{"compound": "triclinic Ga₃Al₃AsP₅", "space_group": "P1", "method": "PBE", "length of lattice vector a [Å]": 5.546, "b-axis length [Å]": 6.786, "c [Å]": 7.838}